1. HfNiPdSn (F4̄3m, No. 216): rev-vdW-DF2 (remark: doubtful: it includes the strain energy of another functional's geometry) mixing energy relative to HfPd₂Sn and HfNi₂Sn in the Fm3̄m structure 33.22 meV atom⁻¹